Simulation summary

Formula  Space group  Theory  Bulk elastic modulus [GPa]
K4ClF3  Pm-3m  PBE  23